formula & space group & theory & bulk modulus B [GPa] \\
\hline
sodium tin selenide Na4SnSe4 & P-421c & r2SCAN+rVV10 & 25 \\
BaFe2O4 (barium monoferrite) & Cmc21 & r2SCAN & 74 \\
barium bismuth arsenide BaBiAs2 & C2/m & r2SCAN+rVV10 & 36 \\
ordered In0.5Al0.5N & P3m1 & r2SCAN & 168 \\
intermetallic Li6Sr5 & Cmmm & PBEsol & 14 \\
intermetallic AcPtAl & P213 & r2SCAN & 77 \\
platinum tin selenide PtSnSe & P213 & r2SCAN & 116 \\
BaBeSiO4 & Cm & r2SCAN & 96 \\
silver mercury indium sulfide AgHg2InS4 & Pmn21 & r2SCAN & 58 \\
MnTa2O6 & P42/mnm & r2SCAN & 194 \\
yttrium indium selenide YInSe3 & Pnma & r2SCAN+rVV10 & 68 \\
Na2Sn(C2O4)2 & C2/c & r2SCAN & 27 \\